formula & system & functional & remark & result \\
\hline
3C-SiC (F-43m) with Be on 3.12% of the C sites (1.5×10²¹ cm⁻³) & periodic array of neutral dopants, at the undoped r2SCAN lattice, site symmetry -42m, no spin-orbit coupling & TASK on r2SCAN geometries & not checked against measurements; another form is close in energy, and other methods may prefer it & energy shift of the lowest minority-spin split CBM level relative to the undoped host 0.080 eV; minority-spin CB edge spectral weight in the lowest split component 33 %; doping-induced energy shift of the second-lowest CBM sublevel, minority spin 0.158 eV; spectral weight of the second-lowest minority-spin level derived from the conduction-band edge 63 % \\
AlN:C (P63mc, [C] = 3.0×10²¹ cm⁻³, 6.25% of Al sites) & dopants neutral and periodically arranged, cell fixed at undoped r2SCAN, Wyckoff site symmetry m, no SOC & TASK on r2SCAN geometries & not checked against measurements & energy shift of the lowest minority-spin split CBM level relative to the undoped host -0.323 eV; minority-spin CB edge spectral weight in the lowest split component 53 %; doping-induced energy shift of the second-lowest CBM sublevel, minority spin -0.027 eV; spectral weight of the second-lowest minority-spin level derived from the conduction-band edge 20 %; doping-induced shift of the third-lowest level into which the conduction band edge splits, minority spin 0.838 eV; spectral weight of the third-lowest level into which the conduction band edge splits, minority spin 11 % \\
C-doped BP (F-43m, 6.7×10²⁰ cm⁻³, 1.56% of B sites substituted) & periodic charge-neutral doping, pristine r2SCAN lattice constants, SOC not included & HSE06 on r2SCAN geometries & not checked against measurements & ΔE$_{C}$ on doping, lowest sublevel of the split edge -0.119 eV; unfolded spectral weight of the lowest component of the split conduction band minimum 82 %; energy of the second-lowest split conduction-band-edge level in the doped crystal relative to the undoped edge 0.065 eV; spectral weight of the second-lowest CBM-derived level 12 % \\
2H-MoTe2 (P63/mmc) with Br on 2.08% of the Te sites (5.4×10²⁰ cm⁻³) & bulk layered crystal, periodic array of neutral dopants, at the undoped r2SCAN+rVV10 lattice, site symmetry m, no spin-orbit coupling & r2SCAN on r2SCAN+rVV10 geometries & not checked against measurements; another form is close in energy, and other methods may prefer it & energy change from undoped to doped crystal for the lowest majority-spin sublevel of the conduction band minimum -0.045 eV; spectral weight of the lowest level arising from conduction-band-edge splitting in the majority-spin channel 80 %; doping-induced shift of the second-lowest majority-spin CBM sublevel 0.019 eV; percentage spectral weight of the second-lowest split CBM level, majority-spin channel 9 % \\
Re-substituted 2H-MoTe$_{2}$ (P63/mmc, 3.12% of Mo replaced, N_Re = 4.1×10²⁰ cm⁻³) & 3D bulk layered phase, charge-neutral ordered dopants, undoped r2SCAN+rVV10 cell, mm2 dopant site, no spin-orbit & TASK on r2SCAN+rVV10 geometries & not checked against measurements; another form is close in energy, and other methods may prefer it & energy change from undoped to doped crystal for the lowest majority-spin sublevel of the conduction band minimum -0.033 eV; spectral weight of the lowest level arising from conduction-band-edge splitting in the majority-spin channel 77 %; doping-induced shift of the second-lowest majority-spin CBM sublevel 0.048 eV; percentage spectral weight of the second-lowest split CBM level, majority-spin channel 11 % \\
3C-SiC (F-43m) with S on 6.25% of the Si sites (3.0×10²¹ cm⁻³) & periodic array of neutral dopants, at the undoped r2SCAN lattice, site symmetry 3m, no spin-orbit coupling & LAK on r2SCAN geometries & not checked against measurements; another form is close in energy, and other methods may prefer it; the conduction band edge is ill-defined & ΔE$_{C}$ on doping, lowest sublevel of the split edge -1.167 eV; unfolded spectral weight of the lowest component of the split conduction band minimum 8 %; energy of the second-lowest split conduction-band-edge level in the doped crystal relative to the undoped edge 0.081 eV; spectral weight of the second-lowest CBM-derived level 65 %; energy shift upon doping of the third-lowest level of the split conduction band minimum 1.986 eV; percentage spectral weight of the third-lowest split CBM level 9 % \\
Ge-doped GaSb (F-43m, 5.5×10²⁰ cm⁻³, 3.12% of Ga sites substituted) & periodically repeated neutral impurity, at the pure host's r2SCAN+rVV10 lattice constants, SOC not included & r²SCAN & not checked against measurements & ΔE$_{C}$ on doping, lowest sublevel of the split edge -0.278 eV; unfolded spectral weight of the lowest component of the split conduction band minimum 43 %; energy of the second-lowest split conduction-band-edge level in the doped crystal relative to the undoped edge 0.048 eV; spectral weight of the second-lowest CBM-derived level 54 % \\
AlN (P63mc) with Pb on 2.78% of the Al sites (1.3×10²¹ cm⁻³) & periodic array of neutral dopants, at the undoped r2SCAN lattice, no spin-orbit coupling & TASK on r2SCAN geometries & not checked against measurements; the conduction band edge is ill-defined & energy shift of the lowest minority-spin split CBM level relative to the undoped host -2.386 eV; minority-spin CB edge spectral weight in the lowest split component 18 %; doping-induced energy shift of the second-lowest CBM sublevel, minority spin 0.208 eV; spectral weight of the second-lowest minority-spin level derived from the conduction-band edge 80 % \\
Tl-substituted 4H-SiC (P63mc, dopant concentration 7.6×10²⁰ cm⁻³, 1.56% of Si positions) & neutral dopants periodically arranged on hexagonal sites (4 C neighbors, symmetry 3m), undoped lattice constants from r2SCAN, SOC omitted & HSE06 on r2SCAN geometries & not checked against measurements; another form is close in energy, and other methods may prefer it & energy shift of the lowest minority-spin split CBM level relative to the undoped host 0.010 eV; minority-spin CB edge spectral weight in the lowest split component 28 %; doping-induced energy shift of the second-lowest CBM sublevel, minority spin 0.062 eV; spectral weight of the second-lowest minority-spin level derived from the conduction-band edge 58 % \\
orthorhombic Pmc2₁ MgZnO$_{2}$ with Ge at 1.3×10²¹ cm⁻³ on 6.25% of Mg sites & ordered alloy, periodic dopants in charge state q = 0, undoped lattice parameters from r2SCAN, w/o SOC & LAK on r2SCAN geometries & not checked against measurements; the conduction band edge is ill-defined & ΔE$_{C}$ on doping, lowest sublevel of the split edge -1.510 eV; unfolded spectral weight of the lowest component of the split conduction band minimum 25 %; energy of the second-lowest split conduction-band-edge level in the doped crystal relative to the undoped edge 0.430 eV; spectral weight of the second-lowest CBM-derived level 71 % \\
Ta-doped rutile GeO$_{2}$ (P42/mnm) with 4.17% of the Ge sites substituted (1.5×10²¹ cm⁻³) & periodic charge-neutral doping, pristine r2SCAN lattice constants, SOC not included & LAK on r2SCAN geometries & not checked against measurements; the conduction band edge is ill-defined & energy change from undoped to doped crystal for the lowest majority-spin sublevel of the conduction band minimum 0.131 eV; spectral weight of the lowest level arising from conduction-band-edge splitting in the majority-spin channel 53 %; doping-induced shift of the second-lowest majority-spin CBM sublevel 0.251 eV; percentage spectral weight of the second-lowest split CBM level, majority-spin channel 42 % \\
Zn2SnO4 (P4122) with Si on 12.5% of the Zn sites (3.1×10²¹ cm⁻³) & periodic array of neutral dopants, site beside 4 O, at the undoped r2SCAN lattice, site symmetry 1, no spin-orbit coupling & LAK on r2SCAN geometries & not checked against measurements; the host is distorted throughout the cell; the conduction band edge is ill-defined & ΔE$_{C}$ on doping, lowest sublevel of the split edge -0.943 eV; unfolded spectral weight of the lowest component of the split conduction band minimum 70 %; energy of the second-lowest split conduction-band-edge level in the doped crystal relative to the undoped edge 1.162 eV; spectral weight of the second-lowest CBM-derived level 17 % \\
4H-SiC (P63mc) with Be on 6.25% of the Si sites (3.0×10²¹ cm⁻³) & periodic array of neutral dopants, site beside 4 C (hexagonal), at the undoped r2SCAN lattice, site symmetry 3m, no spin-orbit coupling & HSE06 on r2SCAN geometries & not checked against measurements; another form is close in energy, and other methods may prefer it; its carriers are neither clearly free nor bound & ΔE$_{C}$ on doping, lowest sublevel of the split edge 0.145 eV; unfolded spectral weight of the lowest component of the split conduction band minimum 66 %; energy of the second-lowest split conduction-band-edge level in the doped crystal relative to the undoped edge 0.474 eV; spectral weight of the second-lowest CBM-derived level 23 %; energy shift upon doping of the third-lowest level of the split conduction band minimum 0.627 eV; percentage spectral weight of the third-lowest split CBM level 9 % \\
S-doped 4H-SiC (P6₃mc, 3.0×10²¹ cm⁻³, 6.25% of C sites substituted) & neutral dopants periodically arranged on hexagonal sites (4 Si neighbors, symmetry 3m), undoped lattice constants from r2SCAN, SOC omitted & LAK on r2SCAN geometries & not checked against measurements; the structure may be peculiar to so small a cell; another form is close in energy, and other methods may prefer it; the conduction band edge is ill-defined & ΔE$_{C}$ on doping, lowest sublevel of the split edge -2.795 eV; unfolded spectral weight of the lowest component of the split conduction band minimum 12 %; energy of the second-lowest split conduction-band-edge level in the doped crystal relative to the undoped edge -0.299 eV; spectral weight of the second-lowest CBM-derived level 16 %; energy shift upon doping of the third-lowest level of the split conduction band minimum -0.151 eV; percentage spectral weight of the third-lowest split CBM level 40 % \\
Ge (Fd-3m) with Ti on 0.781% of the Ge sites (3.4×10²⁰ cm⁻³) & periodic array of neutral dopants, at the undoped r2SCAN lattice, no spin-orbit coupling, conduction band edge taken at L & r²SCAN & not checked against measurements & ΔE$_{C}$ on doping, lowest sublevel of the split edge 0.020 eV; unfolded spectral weight of the lowest component of the split conduction band minimum 72 %; energy of the second-lowest split conduction-band-edge level in the doped crystal relative to the undoped edge 0.125 eV; spectral weight of the second-lowest CBM-derived level 16 % \\
1.56 at.% V-substituted Ge (Fd-3m, impurity density 6.8×10²⁰ cm⁻³) & non-SOC calculation, ordered array of neutral impurities, host at its undoped r2SCAN lattice constants, conduction band edge defined at L & r²SCAN & not checked against measurements & energy shift of the lowest minority-spin split CBM level relative to the undoped host -0.019 eV; minority-spin CB edge spectral weight in the lowest split component 7 %; doping-induced energy shift of the second-lowest CBM sublevel, minority spin 0.069 eV; spectral weight of the second-lowest minority-spin level derived from the conduction-band edge 69 %; doping-induced shift of the third-lowest level into which the conduction band edge splits, minority spin 0.345 eV; spectral weight of the third-lowest level into which the conduction band edge splits, minority spin 10 % \\
bulk Si (Fd-3m) containing Ti_Si defects at a site fraction of 0.781% (3.9×10²⁰ cm⁻³) & periodic charge-neutral doping, pristine r2SCAN lattice constants, SOC not included & r²SCAN & not checked against measurements & ΔE$_{C}$ on doping, lowest sublevel of the split edge -0.080 eV; unfolded spectral weight of the lowest component of the split conduction band minimum 63 %; energy of the second-lowest split conduction-band-edge level in the doped crystal relative to the undoped edge 0.142 eV; spectral weight of the second-lowest CBM-derived level 21 %; energy shift upon doping of the third-lowest level of the split conduction band minimum 0.242 eV; percentage spectral weight of the third-lowest split CBM level 10 % \\
C-doped AlSb (F-43m, 2.7×10²⁰ cm⁻³, 1.56% of Sb sites substituted) & periodically repeated neutral impurity, at the pure host's r2SCAN+rVV10 lattice constants, SOC not included & r²SCAN & not checked against measurements & ΔE$_{C}$ on doping, lowest sublevel of the split edge -0.026 eV; unfolded spectral weight of the lowest component of the split conduction band minimum 71 %; energy of the second-lowest split conduction-band-edge level in the doped crystal relative to the undoped edge 0.084 eV; spectral weight of the second-lowest CBM-derived level 23 % \\
Mn-doped 4H-SiC (P6₃mc, 1.3×10²¹ cm⁻³, 2.78% of Si sites substituted) & periodic supercell, dopant charge state q = 0, k site next to 4 C, undoped r2SCAN cell parameters, site point group 3m, SOC not included & LAK on r2SCAN geometries & not checked against measurements; another form is close in energy, and other methods may prefer it; the conduction band edge is ill-defined & energy shift of the lowest minority-spin split CBM level relative to the undoped host -0.343 eV; minority-spin CB edge spectral weight in the lowest split component 31 %; doping-induced energy shift of the second-lowest CBM sublevel, minority spin -0.037 eV; spectral weight of the second-lowest minority-spin level derived from the conduction-band edge 16 %; doping-induced shift of the third-lowest level into which the conduction band edge splits, minority spin 0.019 eV; spectral weight of the third-lowest level into which the conduction band edge splits, minority spin 16 % \\
germanium-doped cubic SrTiO$_{3}$ (space group Pm-3m), 3.7% Ti-site substitution, 6.2×10²⁰ cm⁻³ & periodic charge-neutral doping, pristine r2SCAN lattice constants, SOC not included & TASK on r2SCAN geometries & not checked against measurements & ΔE$_{C}$ on doping, lowest sublevel of the split edge 0.018 eV; unfolded spectral weight of the lowest component of the split conduction band minimum 86 %; energy of the second-lowest split conduction-band-edge level in the doped crystal relative to the undoped edge 0.213 eV; spectral weight of the second-lowest CBM-derived level 11 % \\
Si3Ge (P-4m2) with Mn on 2.08% of the Si sites (7.5×10²⁰ cm⁻³) & ordered alloy, periodic array of neutral dopants, site beside 2 Si and 2 Ge, at the undoped r2SCAN lattice, site symmetry mm2, no spin-orbit coupling & r²SCAN & not checked against measurements; another form is close in energy, and other methods may prefer it; its carriers are neither clearly free nor bound; the conduction band edge is ill-defined & energy change from undoped to doped crystal for the lowest majority-spin sublevel of the conduction band minimum 0.027 eV; spectral weight of the lowest level arising from conduction-band-edge splitting in the majority-spin channel 20 %; doping-induced shift of the second-lowest majority-spin CBM sublevel 0.095 eV; percentage spectral weight of the second-lowest split CBM level, majority-spin channel 75 % \\
2H-MoTe2 (P63/mmc) with Ta on 4.17% of the Mo sites (5.4×10²⁰ cm⁻³) & bulk layered crystal, periodic array of neutral dopants, at the undoped r2SCAN+rVV10 lattice, no spin-orbit coupling & HSE06 on r2SCAN+rVV10 geometries & not checked against measurements & ΔE$_{C}$ on doping, lowest sublevel of the split edge 0.019 eV; unfolded spectral weight of the lowest component of the split conduction band minimum 89 %; energy of the second-lowest split conduction-band-edge level in the doped crystal relative to the undoped edge 0.095 eV; spectral weight of the second-lowest CBM-derived level 8 % \\
S-doped AlAs (F-43m, 6.8×10²⁰ cm⁻³, 3.12% of As sites substituted) & periodic charge-neutral doping, pristine r2SCAN lattice constants, SOC not included & TASK on r2SCAN geometries & not checked against measurements & ΔE$_{C}$ on doping, lowest sublevel of the split edge -0.128 eV; unfolded spectral weight of the lowest component of the split conduction band minimum 32 %; energy of the second-lowest split conduction-band-edge level in the doped crystal relative to the undoped edge -0.064 eV; spectral weight of the second-lowest CBM-derived level 66 % \\
γ-InSe (R3m) with Sn on 2% of the In sites (3.4×10²⁰ cm⁻³) & bulk layered crystal, periodic array of neutral dopants, site beside 3 Se and 1 In (in its layer's upper half, along z), at the undoped r2SCAN+rVV10 lattice, site symmetry m, no spin-orbit coupling & LAK on r2SCAN+rVV10 geometries & not checked against measurements; another form is close in energy, and other methods may prefer it; the conduction band edge is ill-defined & energy change from undoped to doped crystal for the lowest majority-spin sublevel of the conduction band minimum -0.494 eV; spectral weight of the lowest level arising from conduction-band-edge splitting in the majority-spin channel 24 %; doping-induced shift of the second-lowest majority-spin CBM sublevel 0.092 eV; percentage spectral weight of the second-lowest split CBM level, majority-spin channel 75 % \\
ZnO (P63mc) with As on 6.25% of the Zn sites (2.6×10²¹ cm⁻³) & periodic array of neutral dopants, at the undoped r2SCAN lattice, site symmetry m, no spin-orbit coupling & r²SCAN & not checked against measurements & ΔE$_{C}$ on doping, lowest sublevel of the split edge -1.824 eV; unfolded spectral weight of the lowest component of the split conduction band minimum 8 %; energy of the second-lowest split conduction-band-edge level in the doped crystal relative to the undoped edge 0.484 eV; spectral weight of the second-lowest CBM-derived level 76 % \\
2H-MoS$_{2}$ (P63/mmc) containing 2.3×10²¹ cm⁻³ substitutional Sb_S defects (6.25% of S sites) & bulk layered structure, periodically repeated neutral impurities, r2SCAN+rVV10 lattice of the pure host, spin-orbit coupling not included & LAK on r2SCAN+rVV10 geometries & not checked against measurements; its carriers are neither clearly free nor bound & energy shift of the lowest minority-spin split CBM level relative to the undoped host -0.006 eV; minority-spin CB edge spectral weight in the lowest split component 58 %; doping-induced energy shift of the second-lowest CBM sublevel, minority spin 0.034 eV; spectral weight of the second-lowest minority-spin level derived from the conduction-band edge 14 %; doping-induced shift of the third-lowest level into which the conduction band edge splits, minority spin 0.134 eV; spectral weight of the third-lowest level into which the conduction band edge splits, minority spin 17 % \\
Si$_{3}$Ge:O (P-4m2, [O] = 7.5×10²⁰ cm⁻³, 2.08% of Si sites) & ordered alloy host, neutral dopants in a periodic supercell, site with 2 Si and 2 Ge neighbors, lattice fixed at undoped r2SCAN values, C$_{2v}$ site, without spin-orbit coupling & r²SCAN & not checked against measurements; the conduction band edge is ill-defined & ΔE$_{C}$ on doping, lowest sublevel of the split edge -0.079 eV; unfolded spectral weight of the lowest component of the split conduction band minimum 36 %; energy of the second-lowest split conduction-band-edge level in the doped crystal relative to the undoped edge 0.329 eV; spectral weight of the second-lowest CBM-derived level 47 % \\
B-doped GaSb (F-43m, 5.5×10²⁰ cm⁻³, 3.12% of Ga sites substituted) & periodically repeated neutral impurity, at the pure host's r2SCAN+rVV10 lattice constants, SOC not included & LAK on r2SCAN geometries & not checked against measurements & ΔE$_{C}$ on doping, lowest sublevel of the split edge -0.179 eV; unfolded spectral weight of the lowest component of the split conduction band minimum 65 %; energy of the second-lowest split conduction-band-edge level in the doped crystal relative to the undoped edge 0.100 eV; spectral weight of the second-lowest CBM-derived level 32 % \\
tungsten-doped TiO$_{2}$ in the anatase (I41/amd) structure (W on 3.12% of Ti sites, 9.1×10²⁰ W atoms per cm³) & periodic charge-neutral doping, pristine r2SCAN lattice constants, SOC not included & TASK on r2SCAN geometries & not checked against measurements & energy change from undoped to doped crystal for the lowest majority-spin sublevel of the conduction band minimum -0.020 eV; spectral weight of the lowest level arising from conduction-band-edge splitting in the majority-spin channel 91 %; doping-induced shift of the second-lowest majority-spin CBM sublevel 0.270 eV; percentage spectral weight of the second-lowest split CBM level, majority-spin channel 7 % \\
GaSb (F-43m) with Sn on 3.12% of the Ga sites (5.5×10²⁰ cm⁻³) & periodic array of neutral dopants, at the undoped r2SCAN+rVV10 lattice, no spin-orbit coupling & r²SCAN & not checked against measurements & ΔE$_{C}$ on doping, lowest sublevel of the split edge -0.060 eV; unfolded spectral weight of the lowest component of the split conduction band minimum 85 %; energy of the second-lowest split conduction-band-edge level in the doped crystal relative to the undoped edge 0.038 eV; spectral weight of the second-lowest CBM-derived level 14 % \\
Si-substituted 2H-WSe$_{2}$ (P63/mmc, 2.08% of Se replaced, N_Si = 6.7×10²⁰ cm⁻³) & bulk layered structure, periodically repeated neutral impurities, r2SCAN+rVV10 lattice of the pure host, spin-orbit coupling not included & HSE06 on r2SCAN+rVV10 geometries & not checked against measurements & ΔE$_{C}$ on doping, lowest sublevel of the split edge -0.062 eV; unfolded spectral weight of the lowest component of the split conduction band minimum 32 %; energy of the second-lowest split conduction-band-edge level in the doped crystal relative to the undoped edge 0.036 eV; spectral weight of the second-lowest CBM-derived level 55 % \\
cubic SrTiO$_{3}$ (Pm-3m) with a 6.25% Ce fraction on the Ti sublattice (1.0×10²¹ cm⁻³) & periodic charge-neutral doping, pristine r2SCAN lattice constants, SOC not included & HSE06 on r2SCAN geometries & not checked against measurements; forms that distort the whole host were lower & ΔE$_{C}$ on doping, lowest sublevel of the split edge 0.067 eV; unfolded spectral weight of the lowest component of the split conduction band minimum 80 %; energy of the second-lowest split conduction-band-edge level in the doped crystal relative to the undoped edge 0.387 eV; spectral weight of the second-lowest CBM-derived level 17 % \\